At the PET-MAD-S 1.6 (machine-learned potential) level, BaSb2 (space group P21/m) (uniaxial strain ε = -1.5% along [010]) shows a ΔE vs. the undeformed cell of 1.043 meV/atom and a σ_uniaxial (tensile > 0) of -0.628 GPa. At the SCC-DFTB (tight binding) level, BC8 Si ((001)-plane biaxial strain: +3%) shows a ΔE vs. the undeformed cell of 21.72 meV/atom and a mean biaxial stress (tension positive) of 5.996 GPa. According to PBE, ordered AlAs0.75Sb0.25 (space group R3m) ((0001)-plane biaxial strain: -2%) has a ΔE vs. the undeformed cell of 9.021 meV/atom and a mean biaxial stress (tension positive) of -2.926 GPa. At the PET-OMat-S (machine-learned potential) level, PtIrSi4 (space group P4/mmm) (+1.5% [100]/[001] shear strain) shows a ΔE vs. the undeformed cell of 0.226 meV/atom and a shear component of the stress tensor of 0.268 GPa. According to LDA, Zr2PbBaO6 (space group P4/mmm) (uniaxial strain ε = -1.5% along [110]) has a ΔE vs. the undeformed cell of 2.369 meV/atom and a σ_uniaxial (tensile > 0) of -3.399 GPa. At the PET-OMat-S+D3(BJ) (machine-learned potential) level, Sn3ZrS8 (space group R-3m) ((0001)-plane biaxial strain: +1.5%) shows a ΔE vs. the undeformed cell of 3.183 meV/atom and a mean biaxial stress (tension positive) of 1.451 GPa. At the PET-OMAD-S (machine-learned potential) level, h-Al2Ti (uniaxial strain ε = +1% along [010]) shows a ΔE vs. the undeformed cell of 0.697 meV/atom and a σ_uniaxial (tensile > 0) of 1.510 GPa. At the rigid-ion Morse (force field) level, SnZnMgO4 (space group Imma) ((001)-plane biaxial strain: +2%) shows a ΔE vs. the undeformed cell of 5.265 meV/atom and a mean biaxial stress (tension positive) of 3.611 GPa. At the PBEsol level, a sheet of MoO2 (biaxial in-plane strain ε = +4%) shows a ΔE vs. the undeformed cell of 69.88 meV/atom and an avg. in-plane σ_2D (tension > 0) of 11.41 N/m. At the LDA level, In2S3 (space group R-3m) (+0.75% biaxial strain in the (0001) plane) shows a ΔE vs. the undeformed cell of 1.115 meV/atom and a mean biaxial stress (tension positive) of 1.111 GPa. According to r2SCAN, CdY2P2Br2 (space group R3m) (+1.5% equibiaxial strain in (0001), other strain components zero) has a ΔE vs. the undeformed cell of 4.046 meV/atom and a mean biaxial stress (tension positive) of 1.542 GPa. At the PBE+D4 level, HgZnTe2 (space group P-4m2) (-1.5% uniaxial strain along [110]) shows a ΔE vs. the undeformed cell of 0.604 meV/atom and a σ_uniaxial (tensile > 0) of -0.390 GPa. At the PBE+D3(BJ) level, ordered Sn0.8Ge0.2Se2 (space group P-3m1) (uniaxial strain ε = -1.2% along [1-100]) shows a ΔE vs. the undeformed cell of 1.059 meV/atom and a σ_uniaxial (tensile > 0) of -1.107 GPa. At the MACE-MPA-0 (machine-learned potential) level, Nb3TaC2N2 (space group Pmm2) (-2.25% equibiaxial strain in (100), other strain components zero) shows a ΔE vs. the undeformed cell of 27.50 meV/atom and a mean biaxial stress (tension positive) of -18.61 GPa. At the EAM (force field) level, Pt2CoNi (space group Cmmm) ((010)-plane biaxial strain: -1%) shows a ΔE vs. the undeformed cell of 1.300 meV/atom and a mean biaxial stress (tension positive) of -1.631 GPa. According to r2SCAN, Pb2ZrSnO6 (space group Pmm2) (+1.5% uniaxial strain along [100], other dimensions held) has a ΔE vs. the undeformed cell of 2.225 meV/atom and a σ_uniaxial (tensile > 0) of 3.694 GPa. According to PBEsol, ordered Ge1.5Si1.5N4 (space group P-6) (+2.4% equibiaxial strain in (0001), other strain components zero) has a ΔE vs. the undeformed cell of 20.07 meV/atom and a mean biaxial stress (tension positive) of 11.28 GPa. According to AM05, tetragonal LaOCl (+3% equibiaxial strain in (001), other strain components zero) has a ΔE vs. the undeformed cell of 19.19 meV/atom and a mean biaxial stress (tension positive) of 4.979 GPa. According to PET-OMat-S (machine-learned potential), WTiO5 (space group Amm2) ((001)-plane biaxial strain: -3.6%) has a ΔE vs. the undeformed cell of 61.12 meV/atom and a mean biaxial stress (tension positive) of -18.52 GPa. According to LDA, ordered Ta0.5Nb0.5P (space group Pc) ((001)-plane biaxial strain: +0.75%) has a ΔE vs. the undeformed cell of 2.167 meV/atom and a mean biaxial stress (tension positive) of 3.207 GPa. According to r2SCAN, CdKSb (space group P4/nmm) (uniaxial strain ε = -1.5% along [110]) has a ΔE vs. the undeformed cell of 0.876 meV/atom and a σ_uniaxial (tensile > 0) of -0.599 GPa. According to PET-MAD-S 1.6 (machine-learned potential), La2Ag3Pd3Al4 (space group Amm2) (-2.4% biaxial strain in the (100) plane, other dimensions held) has a ΔE vs. the undeformed cell of 15.67 meV/atom and a mean biaxial stress (tension positive) of -5.781 GPa. According to PET-OMAD-S+D3(BJ) (machine-learned potential), B6AlSb7 (space group Cm) (uniaxial strain ε = +1.2% along [100]) has a ΔE vs. the undeformed cell of 1.068 meV/atom and a σ_uniaxial (tensile > 0) of 1.551 GPa. According to CHGNet 0.3.0 (machine-learned potential), anatase (TiO2) ((100)-plane biaxial strain: +1.6%) has a ΔE vs. the undeformed cell of 3.239 meV/atom and a mean biaxial stress (tension positive) of 2.857 GPa. According to GFN1-xTB (tight binding), B2NP (space group R3m) ((0001)-plane biaxial strain: -0.8%) has a ΔE vs. the undeformed cell of 1.725 meV/atom and a mean biaxial stress (tension positive) of -3.912 GPa. At the PET-MAD-S 1.6+D3(BJ) (machine-learned potential) level, cubic ZrBaO3 ((110)-plane biaxial strain: -1.2%) shows a ΔE vs. the undeformed cell of 4.304 meV/atom and a mean biaxial stress (tension positive) of -4.010 GPa. According to PBEsol, AlGa3SbPAs2 (space group Pm) ((001)-plane biaxial strain: -1.5%) has a ΔE vs. the undeformed cell of 5.065 meV/atom and a mean biaxial stress (tension positive) of -2.244 GPa. According to r2SCAN, Ti2LaKO6 (space group Amm2) ((001)-plane biaxial strain: +1%) has a ΔE vs. the undeformed cell of 2.783 meV/atom and a mean biaxial stress (tension positive) of 3.705 GPa. At the PET-OMat-S+D3(BJ) (machine-learned potential) level, W2Mo2S3Se5 (space group Cm) (-1% biaxial strain in the (100) plane) shows a ΔE vs. the undeformed cell of 2.634 meV/atom and a mean biaxial stress (tension positive) of -2.301 GPa. At the PET-OMat-S+D3(BJ) (machine-learned potential) level, κ-Al2O3 ((001)-plane biaxial strain: -2%) shows a ΔE vs. the undeformed cell of 9.972 meV/atom and a mean biaxial stress (tension positive) of -9.028 GPa. At the PBE level, ordered Si0.5Ge0.5 (space group P-6m2) ((10-10)-plane biaxial strain: +2.4%) shows a ΔE vs. the undeformed cell of 12.92 meV/atom and a mean biaxial stress (tension positive) of 3.734 GPa. At the PET-OMAD-S (machine-learned potential) level, BiNaS2 (space group R-3m) ((0001)-plane biaxial strain: -0.5%) shows a ΔE vs. the undeformed cell of 0.330 meV/atom and a mean biaxial stress (tension positive) of -0.452 GPa.